{"formula": "adsorbed nickel cluster of 4 atoms on clean GaN(10-10)", "case": "not reacted with the substrate", "xc": "HSE06+D3(BJ)//r2SCAN+rVV10", "remark": "the same calculation in r2SCAN+rVV10 missed its lab check", "E(heaped or upright) − E(flat-lying) [eV]": 1.19}
{"formula": "a 6-atom Ru cluster on monolayer MoTe2", "case": "unreacted with the surface", "xc": "HSE06+D3(BJ)//r2SCAN+rVV10", "remark": "the same calculation in r2SCAN+rVV10 missed its lab check; rests on an intact structure that is metastable against reacting with the surface; the program warned about an electronic state; its magnetic state differs between methods; the flat form isn't level", "E(heaped or upright) − E(flat-lying) [eV]": -0.81}
{"formula": "cluster of 5 Mn atoms on the clean W termination of WC(0001)", "case": "not reacted with the substrate", "xc": "RPBE", "remark": "the same calculation in r2SCAN+rVV10 missed its lab check", "E(heaped or upright) − E(flat-lying) [eV]": 1.06}
{"formula": "cluster of 6 palladium atoms on hydroxylated monoclinic HfO2(-111) with 2.3 terminal OH per nm² and 2.3 bridging OH per nm²", "case": "not reacted with the substrate", "xc": "rev-vdW-DF2", "remark": "the same calculation in r2SCAN+rVV10 missed its lab check", "E(heaped or upright) − E(flat-lying) [eV]": -1.37}
{"formula": "a 2-atom Bi cluster on bare rutile TiO2(110)", "case": "unreacted with the surface", "xc": "HSE06+D3(BJ)//r2SCAN+rVV10", "remark": "the same calculation in r2SCAN+rVV10 missed its lab check; depends on the slab's thickness", "E(heaped or upright) − E(flat-lying) [eV]": 0.75}
{"formula": "a 4-atom Sb cluster on W(110), with half a layer of O in threefold hollows (2×1)", "case": "unreacted with the surface", "xc": "RPBE", "remark": "the same calculation in r2SCAN+rVV10 missed its lab check; a larger cell may hold a lower, longer shape; the flat form isn't level", "E(heaped or upright) − E(flat-lying) [eV]": 0.34}
{"formula": "Nb_6 cluster on 1L-MoSe2", "case": "not reacted with the substrate", "xc": "r2SCAN+rVV10", "remark": "this method missed its lab check", "E(heaped or upright) − E(flat-lying) [eV]": -2.57}
{"formula": "adsorbed palladium cluster of 4 atoms on clean RuO2(110)", "case": "not reacted with the substrate", "xc": "r2SCAN+rVV10", "remark": "this method missed its lab check; the slab's magnetism may be an artefact", "E(heaped or upright) − E(flat-lying) [eV]": 0.37}